Calculated properties

Hf2GeSiO8 [I-4], Ta substituting for Hf (site 2 of 2), 1 in 4 by LDA -> net μ$_{spin}$ per cell 1 μ_B, maximum atom-resolved spin moment 0.661 μ_B
LaTeCl [#129], Ba$_{\mathrm{La}}$, dopant: Ba, 25% by HSEsol (remark: doubtful) -> net μ$_{spin}$ per cell 0.250 μ_B, maximum atom-resolved spin moment 0.052 μ_B
Hf2S3Se [P3m1], neutral S vacancy (site 2 of 3), 24-atom cell by SCAN (remark: doubtful: the moment doesn't fit the electron count, so bands are partly filled on this k-mesh) -> net μ$_{spin}$ per cell 1.126 μ_B, maximum atom-resolved spin moment 0.165 μ_B
cubic perovskite CsCaF$_{3}$ [#221], Ca$_{\mathrm{Cs}}^{×}$, supercell size: 35 atoms by PBE+D3(BJ) -> net μ$_{spin}$ per cell 1 μ_B, maximum atom-resolved spin moment 0.365 μ_B
LiNbO3-type LiTaO$_{3}$, v$_{\mathrm{Li}}^{×}$, supercell size: 40 atoms by optB88-vdW -> net μ$_{spin}$ per cell 0.999 μ_B, maximum atom-resolved spin moment 0.117 μ_B
Mg$_{2}$TiGeO$_{6}$ [#146], Cu$_{\mathrm{Mg}}$ (site 1 of 2), site fraction 1/8 by PBEsol -> net μ$_{spin}$ per cell 1 μ_B, maximum atom-resolved spin moment 0.620 μ_B
ordered AlTe$_{0.5}$Se$_{0.5}$ [#186], P$_{\mathrm{Se}}$, site fraction 1/8 by HSEsol (remark: doubtful) -> net μ$_{spin}$ per cell 0.500 μ_B, maximum atom-resolved spin moment 0.107 μ_B
ZnGa2Se4 [I-4], Sb substituting for Zn, under +3% of biaxial strain in the (001) plane, 1 in 5 by PBE (remark: doubtful: the moment doesn't fit the electron count, so bands are partly filled on this k-mesh) -> net μ$_{spin}$ per cell 0.749 μ_B, maximum atom-resolved spin moment 0.139 μ_B